Simulation summary

Task: estimate the PBEsol result for the neutral Cl vacancy (5-fold site) in MgLi6Cl8 Suzuki phase (supercell size: 30 atoms).
Answer: average outward displacement of the defect's nearest neighbors -0.006 angstrom and largest displacement of a host atom 0.154 angstrom

Task: estimate the PBE+D3(BJ) result for the neutral Ga vacancy (site 8 of 8) in ordered GaSe0.5S0.5 in P3m1 (supercell size: 48 atoms).
Answer: average outward displacement of the defect's nearest neighbors 0.020 angstrom and largest displacement of a host atom 0.941 angstrom

Task: estimate the PBEsol result for the neutral Al vacancy in AlZr2N MAX phase (supercell size: 32 atoms).
Answer: average outward displacement of the defect's nearest neighbors -0.016 angstrom and largest displacement of a host atom 0.068 angstrom

Task: estimate the r2SCAN result for a neutral Te-on-Se antisite in ordered LiCuSe0.5Te0.5 in P4mm (supercell size: 24 atoms).
Answer: average outward displacement of the defect's nearest neighbors 0.078 angstrom and largest displacement of a host atom 0.226 angstrom

Task: estimate the PBEsol result for a neutral Al-on-In antisite in InAlO3 in R32 (supercell size: 40 atoms).
Answer: average outward displacement of the defect's nearest neighbors -0.173 angstrom and largest displacement of a host atom 0.240 angstrom

Task: estimate the PBEsol result for the neutral Ge vacancy (site 5 of 9) in ordered Ge0.5625Si0.4375 in Pm (supercell size: 32 atoms).
Answer: average outward displacement of the defect's nearest neighbors -0.229 angstrom and largest displacement of a host atom 0.410 angstrom

Task: estimate the PBEsol result for a neutral Ti-on-Pt antisite (next to 3 Ge, 1 Si and 4 Ti) in ordered TiPtGe0.5Si0.5 in R3m (supercell size: 24 atoms).
Answer: average outward displacement of the defect's nearest neighbors 0.003 angstrom and largest displacement of a host atom 0.038 angstrom

Task: estimate the PBE result for the neutral O vacancy in ZrO2 in Pbcn (supercell size: 24 atoms).
Answer: average outward displacement of the defect's nearest neighbors 0.014 angstrom and largest displacement of a host atom 0.083 angstrom

Q: What does LDA give for a neutral Ti-on-Hf antisite in ordered Hf0.5Ti0.5C in R-3m (supercell size: 28 atoms)?
A: The average outward displacement of the defect's nearest neighbors is -0.047 angstrom and the largest displacement of a host atom is 0.048 angstrom.

Task: estimate the PBE result for the neutral Al vacancy (site 1 of 4) in ordered Ga0.2Al0.8P0.8As0.2 in Cm (supercell size: 30 atoms).
Answer: average outward displacement of the defect's nearest neighbors -0.020 angstrom and largest displacement of a host atom 0.073 angstrom

Q: What does PBE give for a neutral Al-on-Ga antisite in AlGaO3 in R32 (supercell size: 40 atoms)?
A: The average outward displacement of the defect's nearest neighbors is -0.059 angstrom and the largest displacement of a host atom is 0.072 angstrom.

Task: estimate the PBEsol result for the neutral F vacancy in B1 CsF (supercell size: 32 atoms).
Answer: average outward displacement of the defect's nearest neighbors 0.102 angstrom and largest displacement of a host atom 0.102 angstrom

Task: estimate the PBE result for a neutral F vacancy in AlF3 in Pm-3m (32-atom cell).
Answer: average outward displacement of the defect's nearest neighbors -0.023 angstrom and largest displacement of a host atom 0.034 angstrom

Q: What does r2SCAN give for a neutral Hg-on-Mg antisite (5-fold site) in Mg5Hg3 in P63/mcm (32-atom cell)?
A: The average outward displacement of the defect's nearest neighbors is -0.048 angstrom and the largest displacement of a host atom is 0.141 angstrom.

Task: estimate the PBEsol result for the neutral O vacancy (site 3 of 4) in ReW2O9 in Cmmm (supercell size: 24 atoms).
Answer: average outward displacement of the defect's nearest neighbors 0.082 angstrom and largest displacement of a host atom 0.196 angstrom

Q: What does PBE give for the neutral P vacancy (next to 3 Al and 1 Ga) in Al3Ga2InP6 in P31m (supercell size: 36 atoms)?
A: The average outward displacement of the defect's nearest neighbors is -0.119 angstrom and the largest displacement of a host atom is 0.364 angstrom.

Q: What does PBEsol give for the neutral O vacancy (site 3 of 8) in SiO2 in P1 (supercell size: 24 atoms)?
A: The average outward displacement of the defect's nearest neighbors is -0.237 angstrom and the largest displacement of a host atom is 0.367 angstrom.

Q: What does PBE give for a neutral Mg vacancy in MgZnO2 in R-3m (under -1.6% of biaxial strain in the (0001) plane ({111} on the underlying cubic axes), 28-atom cell)?
A: The average outward displacement of the defect's nearest neighbors is 0.179 angstrom and the largest displacement of a host atom is 0.183 angstrom.

Q: What does PBE give for a neutral Ge vacancy (site 3 of 6) in SnGe3Si3 in Imm2 (28-atom cell)?
A: The average outward displacement of the defect's nearest neighbors is -0.170 angstrom and the largest displacement of a host atom is 1.143 angstrom.

Task: estimate the PBE result for the neutral Mg vacancy in chalcopyrite MgGeP2 (supercell size: 32 atoms).
Answer: average outward displacement of the defect's nearest neighbors -0.120 angstrom and largest displacement of a host atom 0.143 angstrom

Q: What does PBEsol give for a neutral Ir-on-La antisite (16-fold site) in Ir3La in C2/m (supercell size: 36 atoms)?
A: The average outward displacement of the defect's nearest neighbors is -0.073 angstrom and the largest displacement of a host atom is 0.214 angstrom.

Task: estimate the PBE result for a neutral P-on-Cu antisite in CuP2 in P2_1/c (supercell size: 24 atoms).
Answer: average outward displacement of the defect's nearest neighbors 0.118 angstrom and largest displacement of a host atom 0.302 angstrom

Task: estimate the PBEsol result for a neutral Cu-on-Pt antisite in Al2CuPt in P4/mmm (supercell size: 32 atoms).
Answer: average outward displacement of the defect's nearest neighbors -0.018 angstrom and largest displacement of a host atom 0.066 angstrom

Task: estimate the PBEsol result for the neutral Zn vacancy in ZnTe in P6_222 (supercell size: 24 atoms).
Answer: average outward displacement of the defect's nearest neighbors -0.137 angstrom and largest displacement of a host atom 0.171 angstrom